First-principles data

At the optB88-vdW on rev-vdW-DF2 geometries level, an ordered monolayer of the thiol C11H22S (R-SH → RS* + H*, R = undec-10-enyl, H* on a surface anion) on bare monoclinic ZrO2(-111) (4.51 molecules per nm², 2 per cell) (remark: not checked against measurements; protons moved, so the layer isn't quite the equation's product) shows an average reaction energy per adsorbate (uncoated surface and gas as reference, negative = favourable) of -2.29 eV. According to rev-vdW-DF2, an ordered monolayer of the sulfonic acid C10H5F17O3S (R-SO3H → RSO3* + ½ H2, R = 1H,1H,2H,2H-perfluorodecyl) on clean RuAl(110) surface (2.28 molecules/nm², 2 per cell) (remark: not checked against measurements; r2SCAN+rVV10's magnetism here may be an artefact) has an average reaction energy per adsorbate (uncoated surface and gas as reference, negative = favourable) of -2.24 eV, a SAM formation energy per area vs the unfunctionalized surface and gas-phase precursor (favorable when negative) of -5.1 eV/nm² and a work function of the bare surface of 4.95 eV. According to rev-vdW-DF2, an ordered monolayer of the alcohol C12H26O (R-OH → RO* + ½ H2, R = dodecyl) on pristine (111) facet of Ir (3.93 molecules/nm², 1 per cell) (remark: not checked against measurements; a thicker slab probably binds a little more strongly) has an average reaction energy per adsorbate (uncoated surface and gas as reference, negative = favourable) of -1.01 eV and a SAM formation energy per area vs the unfunctionalized surface and gas-phase precursor (favorable when negative) of -4.0 eV/nm². According to BEEF-vdW on rev-vdW-DF2 geometries, an ordered monolayer of the carboxylic acid C5H10O2 (R-COOH → RCOO* + ½ H2, R = butyl) on bare WC(0001), ending in W (3.9 molecules/nm², 2 per cell) (remark: not checked against measurements; a carboxylate has bent over, and binds through its carbon too) has an average reaction energy per adsorbate (uncoated surface and gas as reference, negative = favourable) of -1.68 eV. According to optB88-vdW on rev-vdW-DF2 geometries, an ordered monolayer of the sulfonic acid C6H6O3S (R-SO3H → RSO3* + ½ H2, R = phenyl) on bare Mo(110) (4.77 molecules per nm², 2 per cell) (remark: not checked against measurements) has an average reaction energy per adsorbate (uncoated surface and gas as reference, negative = favourable) of -3.15 eV. At the BEEF-vdW on rev-vdW-DF2 geometries level, an ordered monolayer of the carboxylic acid C13H23F3O2 (R-COOH → RCOO* + ½ H2, R = 12,12,12-trifluorododecyl) on pristine (111) facet of Ag (4.63 molecules/nm², 1 per cell) (remark: not checked against measurements) shows an average reaction energy per adsorbate (uncoated surface and gas as reference, negative = favourable) of -0.75 eV and a work function of the bare surface of 4.65 eV. According to optB88-vdW on rev-vdW-DF2 geometries, an ordered monolayer of the silanetriol C10H7F17O3Si (O-H* + R-Si(OH)3 → O-Si(OH)2R* + H2O, R = 1H,1H,2H,2H-perfluorodecyl) on (0001) face of 4H-SiC fully covered with OH, one on each surface Si atom (2.44 molecules/nm², 1 per cell) (remark: not checked against measurements; on the hexagonally stacked one of this polytype's two terraces; the silanes aren't cross-linked) has an average reaction energy per adsorbate (uncoated surface and gas as reference, negative = favourable) of -1.91 eV. At the r2SCAN+rVV10 on rev-vdW-DF2 geometries level, an ordered monolayer of the carboxylic acid C13H23F3O2 (R-COOH → RCOO* + H*, R = 12,12,12-trifluorododecyl, H* on a surface anion) on pristine anatase TiO2(101) (3.45 molecules/nm², 2 per cell) (remark: not checked against measurements) shows an average reaction energy per adsorbate (uncoated surface and gas as reference, negative = favourable) of -2.41 eV.